DFT results

crystal; case; method; remark; result
(2×1)-O/W(110) with 1/2 ML of O at 3-fold sites; "reaction Hf(NMe2)4 → C8H23HfN4* + H* (by C-H scission, on the surface's metal atoms; Hf(NMe2)4 = tetrakis(dimethylamido)hafnium) at a full inhibitor layer of aniline (bound by aniline → C6H6N* + ½ H2; 3.5 per nm²), less one molecule per cell,, 1.70 nm² supercell"; optB88-vdW//r²SCAN+rVV10; "not checked against measurements; a product has no bond to the surface, and might desorb"; reaction energy from the separated reactants to the adsorbed products -1.00 eV
OH-terminated a-MoO₃ (4.1 OH/nm²) as a model for molybdenum native oxide; "reaction O-H* + Hf(NMe2)4 → O-Hf(NMe2)3* + HNMe2 (Hf(NMe2)4 = tetrakis(dimethylamido)hafnium) at a full inhibitor layer of butylphosphonic acid (bound by BuPO3H2 + OH* → PC4H10O3* + H2O; 3.4 per nm²), less one molecule per cell,, 1.46 nm² supercell"; r²SCAN+rVV10; "not checked against measurements; a structure isn't fully relaxed; its electronic state is in doubt; one patch of a glass that a learned potential made; the reference layer relaxed to a lower form"; reaction energy from the separated reactants to the adsorbed products -2.31 eV
a-HfO₂ slab with 6.7 surface OH per nm²; "reaction O-H* + Hf(NO3)4 → O-Hf(NO3)3* + HNO3 at a full inhibitor layer of (dimethylamino)trimethylsilane (bound by SiMe3(NMe2) + H* → SiC3H9* + C2H7N; 2.5 per nm²), less one molecule per cell,, 1.19 nm² supercell"; r²SCAN+rVV10; "not checked against measurements; one patch of a glass that a learned potential made"; reaction energy from the separated reactants to the separated products -1.35 eV
a-TiO₂ slab with 4.1 surface OH per nm²; reaction O-H* + Mo(C6H6)2 → O-Mo(C6H6)(C6H6·H)*, 1.46 nm² supercell; HSE06-D3(BJ)//r²SCAN+rVV10; "not checked against measurements; a structure isn't fully relaxed; one patch of a glass that a learned potential made"; reaction energy from the separated reactants to the adsorbed products -1.06 eV
amorphous WO3 with 4.1 OH per nm² (a model of tungsten's native oxide), carrying the product of O-H* + Ru(dmbd)(CO)3 → O-Ru(CO)3(dmbd·H)*; reaction Ru(CO)3(dmbd·H)* + H2 → RuH(CO)3* + dmbd·H2, 1.46 nm² supercell; HSE06-D3(BJ)//r²SCAN+rVV10; "not checked against measurements; one patch of a glass that a learned potential made; the gaseous product is hardly bound there"; reaction energy from the separated reactants to the adsorbed products 0.08 eV
TiN (100), bare; "reaction [C6H6N]* + TiI4 → I* + [C6H6N]TiI3* at a full inhibitor layer of aniline (bound by aniline → C6H6N* + ½ H2; 4.5 per nm²), less one molecule per cell,, 1.78 nm² supercell"; optB88-vdW//r²SCAN+rVV10; "not checked against measurements; a product has no bond to the surface, and might desorb; other bonds change too"; reaction energy from the separated reactants to the adsorbed products -0.86 eV
bare Ru(0001); "reaction Ru(tmm)(CO)3 → C7H5O3Ru* + H* (by C-H scission; Ru(tmm)(CO)3 = tricarbonyl(trimethylenemethane)ruthenium) at a full inhibitor layer of imidazole (bound by imidazole → C3H3N2* + ½ H2; 4.4 per nm²), less one molecule per cell,, 1.57 nm² cell"; r²SCAN+rVV10; not checked against measurements; reaction energy from the separated reactants to the adsorbed products -0.91 eV
β-Si3N4(0001) with 6.0 Si-H and 6.0 NH per nm²; reaction N-H* + HfCp(NMe2)3 → N-Hf(C5H5)(NMe2)2* + HNMe2 (HfCp(NMe2)3 = (cyclopentadienyl)tris(dimethylamido)hafnium), 1.50 nm² cell; ωB97M-V//r²SCAN+rVV10; not checked against measurements; reaction energy from the separated reactants to the separated products -0.20 eV